Simulation summary

- CrRuTcO6 (space group R3): r²SCAN+U site magnetic moment (max.) 2.33 μB, J_s 0.35 T